Computed values

bixbyite Lu$_{2}$O$_{3}$ (temperature: 295) was studied in Boltzmann equation in r²SCAN, where its mean lattice thermal conductivity at 295 K by the Boltzmann equation in r2SCAN equals 14.09 W/(m K), its lattice thermal conductivity in its worst direction at 295 K by the Boltzmann equation in r2SCAN equals 14.09 W/(m K), its ratio of the best direction's lattice thermal conductivity to the worst's at 295 K by the Boltzmann equation in r2SCAN equals 1.00, its mean width of the phonons, as a share of their frequency, at 295 K by the Boltzmann equation in r2SCAN equals 1.23 % and its share of the lattice thermal conductivity that is tunnelling between modes at 295 K by the Boltzmann equation in r2SCAN equals 7.52 %.